Calculated properties

Li2H4O2BrI in Pmm2, neutral H vacancy (V_H) (site 1 of 2), 40-atom cell, chemical potentials of the pure elements by PET-OMat-S (machine-learned potential) → formation energy 1.89 eV
Ti3Ru2Cu in P4/mmm, neutral Ti on the Cu site (Ti_Cu), 24-atom cell, chemical potentials of the pure elements by HSE06 hybrid DFT (remark: doubtful: it includes the strain energy of another functional's geometry) → formation energy 1.09 eV
Ge7Si in Pm, neutral Ge vacancy (site 1 of 14), 32-atom cell, Si-rich by DFT (PBEsol) (remark: doubtful) → formation energy 2.61 eV
SrMg2In9 in P4/mmm, neutral Sr on the In site (Sr_In) (site 3 of 4), 24-atom cell, chemical potentials of the pure elements by r2SCAN meta-GGA → formation energy -0.57 eV
Ba3Ti2InO9 in P-3m1, neutral interstitial Ba (Ba_i), 30-atom cell, chemical potentials of the pure elements by r2SCAN meta-GGA → formation energy 2.25 eV
TiBr2I in Ama2, neutral Ti vacancy (V_Ti), 32-atom cell, chemical potentials of the pure elements by PET-OMat-S (machine-learned potential) (remark: doubtful: it includes the strain energy of another functional's geometry) → formation energy 2.27 eV
GaAlBN3 in Cc, neutral Al vacancy (V_Al), 36-atom cell, chemical potentials of the pure elements by r2SCAN+rVV10 → formation energy 8.21 eV
Ti2W2C3 in R3m, neutral W on the Ti site (W_Ti) (6-fold site), 28-atom cell, chemical potentials of the pure elements by r2SCAN meta-GGA → formation energy 1.66 eV
ordered AlP0.5As0.5 in C2, neutral Al vacancy (V_Al) (next to 2 As and 2 P), 36-atom cell, chemical potentials of the pure elements by DFT-LDA (remark: doubtful: it includes the strain energy of another functional's geometry) → formation energy 4.19 eV
CaMg6Y in P-6m2, neutral Mg vacancy (V_Mg) (site 2 of 2), 48-atom cell, chemical potentials of the pure elements by HSE06 hybrid DFT (remark: doubtful: it includes the strain energy of another functional's geometry) → formation energy 1.00 eV
SrPtNiGa2 in P4/nmm, neutral Ni vacancy (V_Ni), 30-atom cell, chemical potentials of the pure elements by HSE06 hybrid DFT (remark: doubtful: it includes the strain energy of another functional's geometry) → formation energy 0.46 eV
ordered Hf0.25Ti0.75O2 in Immm, neutral O vacancy (V_O) (site 2 of 3), 36-atom cell, chemical potentials of the pure elements by MACE-MPA-0 (machine-learned potential) → formation energy 4.18 eV
titanium ditelluride in P63mc, neutral Te vacancy (V_Te) (site 2 of 2), supercell of 24 atoms, under tellurium-rich conditions by HSE06+D3(BJ) (remark: doubtful: it includes the strain energy of another functional's geometry) → formation energy 3.25 eV
ordered In0.25Al0.75As in P3m1, neutral Al vacancy (V_Al) (site 3 of 3), 32-atom cell, chemical potentials of the pure elements by PET-OMat-S (machine-learned potential) → formation energy 3.66 eV
MgY2HfO6 in R3, neutral Y vacancy (V_Y) (site 2 of 2), 40-atom cell, chemical potentials of the pure elements by r2SCAN meta-GGA → formation energy 13.43 eV
cesium tetrabromogallate in Pnma, neutral Br vacancy (V_Br) (site 1 of 3), 24-atom cell, chemical potentials of the pure elements by r2SCAN meta-GGA (remark: doubtful: it includes the strain energy of another functional's geometry) → formation energy 2.79 eV